rev-vdW-DF2 predicts that an ultrathin sheet of hexagonal GaTe (1L) has an E<sub>f</sub> of -0.27 eV atom⁻¹.
GGA-PBE predicts that Ta<sub>2</sub>AsP (space group Imm2) (remark: doubtful: it includes the strain energy of another functional's geometry) has an E<sub>f</sub> of -0.72 eV atom⁻¹.